DFT results

monoclinic Al4Tc [Cm, No. 8] | r²SCAN | real relative permittivity (n² − k²) at 633 nm: 18 | imaginary part of the relative permittivity at 633 nm: 19
tetragonal Ir5Sc2B2P [P4/mbm, No. 127] | r²SCAN | product of resistivity and electron mean free path along the least favourable axis: 56.8 ×10⁻¹⁶ Ω m²
tetragonal ordered Mg0.75Zn0.25Pd3 [P4/mmm, No. 123] | r²SCAN | average Bader volume per Mg atom: 5.3 Å^3 | average Bader volume per Pd atom: 17.8 Å^3 | average Bader volume per Zn atom: 11.2 Å^3
monoclinic SrTeSe2 [Pm, No. 6] | r2SCAN+rVV10 shifted to the HSE06 gap | refractive index at 589 nm for light polarized at 20° to a: 2.74 | principal index of refraction at λ = 589 nm with vibration direction 18° from c: 3.41 | refractive index n_b at 589 nm: 5.03
CsCl-type CsBr [Pm-3m] | r2SCAN+rVV10 shifted to the HSE06 gap | direct-transition absorption onset at α = 10 × 10⁴ cm⁻¹: 6.18 eV | optical absorption coefficient for vertical transitions at a wavelength of 589 nm: 0.00 per μm | ideal solar cell efficiency η (thickness L = 0.5 μm, direct absorption): 0.0 %
rhombohedral Al4Pd3Ir [R3, No. 146] | r²SCAN | real relative permittivity (n² − k²) at 633 nm: 0.67 | imaginary part of the relative permittivity at 633 nm: 20
monoclinic W2TaAlO8 [P2/c, No. 13] | r2SCAN+U shifted to the HSE06 gap | calculated absorption threshold measured from the band-gap energy: 0.21 eV | direct-transition absorption onset at α = 10 × 10⁴ cm⁻¹: 2.33 eV | optical absorption coefficient for vertical transitions at a wavelength of 589 nm: 2.4 per μm | ideal solar cell efficiency η (thickness L = 0.5 μm, direct absorption): 27.4 %
TiMnGe [P-62m] | r²SCAN | unscreened free-electron (Drude) plasma energy: 2.27 eV | smallest eigenvalue of the unscreened plasma frequency tensor: 1.55 eV | first (lowest) plasmon energy: 18.00 eV | plasmonic quality factor −ε_1/ε_2 at 633 nm: 0.01 | solar energy absorption of an opaque layer: 47 % | visible light transmission (VLT) through a 10 nm film: 26 %
orthorhombic Cs2TeO4 [Pnma, No. 62] | r²SCAN | average Bader charge of Cs: 0.90 e | average Bader charge of Te: 3.09 e | average Bader charge of O: -1.22 e
orthorhombic In4Sr2Ba [Immm, No. 71] | r²SCAN | DOS at E_F: 0.49 per eV per atom
triclinic C4H18N2O9P2 [P-1, No. 2] | r2SCAN + SOC | SOC-induced valence-band spin splitting: 0.00 meV | k-linear spin-splitting coefficient of the valence band: 0.00 eV Å | conduction-band spin splitting: 0.00 meV | spin-splitting coefficient α_CB: 0.00 eV Å
RbBa2PuBr8 [Pmmm] | r2SCAN+rVV10 | calculated E_g (direct): 0.96 eV | calculated E_gap with SO coupling: 0.80 eV